At the r2SCAN meta-GGA level, the (10-10) face of Tl2MnGeCl6 (R-3) (8.3 Å film) (remark: not the ground state) shows a largest spin moment on one atom of 4.434 μB.

According to HSE06 hybrid DFT, the (11-20) surface of Sr2P (R-3m) (8.8 Å film) (remark: doubtful: the gap is so narrow that the bands may be crossed or inverted) has a calculated band gap of 0.10 eV.

At the PBEsol+DMFT level, Ba2Mn3As2O2 (I4/mmm) (remark: not the ground state) shows a largest lasting moment of a d shell in the paramagnet of 4.448 μB and a largest instantaneous moment of a d shell of 4.508 μB.

At the r2SCAN meta-GGA level, a neutral Sc vacancy in Sc2Co3Si (P63/mmc) (36-atom cell, from the pure elements) shows a formation energy of 2.88 eV.

At the HSE06+D3(BJ) level, a neutral La vacancy in LaHCl2 (P63/mmc) (32-atom cell, from the pure elements) (remark: doubtful: it includes the strain energy of another functional's geometry) shows a formation energy of 8.97 eV.

At the r2SCAN meta-GGA level, the (100) face of YZrAs (P4/nmm) (6.1 Å film) shows a work function of 3.60 eV.

According to DFT (PBEsol), Be3CuSe2Te2 (C2) has a reflectance at 589 nm of 15.92 %, a refractive index at 589 nm of 2.278, an extinction coefficient at 589 nm of 0.303, a refractive index at 193 nm of 2.216 and an extinction coefficient at 193 nm of 2.518.

According to r2SCAN+rVV10, substitutional Cu on the W site in cubic tungsten trioxide (1 in 8) has a substitution energy of 12.35 eV.

At the MS-PBEl level, a neutral In vacancy (site 3 of 7) in ordered In0.875Ga0.125P0.125As0.875 (P1) (32-atom cell, from the pure elements) (remark: doubtful: it includes the strain energy of another functional's geometry) shows a formation energy of 3.14 eV.

According to r2SCAN meta-GGA, PdNiZn5 (P4/mmm) has a lattice constant a of 4.142 Å and a lattice constant c of 5.799 Å.

At the HSE06 hybrid DFT level, a (001) film of TiO2 (about 7 Å thick, with Hf for the outermost Ti) shows an ionization energy of 5.50 eV.

At the HSE06@PBE level, a two-dimensional (2D) nanosheet of BiSb3Se4Te2 (Cm) (1 layer) shows an electron affinity of 4.48 eV.

According to HISS, substitutional Ni on the Pt site in Nb6PtAg (Pm-3) (1 in 4) has a density of states within about 0.4 eV of the Fermi level of 0.819 states/eV per atom.

According to DFT (PBEsol), ZrPt2Si2 (P4/nmm) has a lowest optical phonon at the zone centre (negative if imaginary) of 63.76 cm⁻¹.

According to DFT (PBEsol), Mg2Ag4SnGeSe8 (C2) (remark: doubtful: the gap is so narrow that the bands may be inverted) has a mean electron effective mass of 0.06 m_e.

At the SCAN+rVV10 level, Sr2SnS3 (C2/c) shows a volume of 26.5 Å³/atom.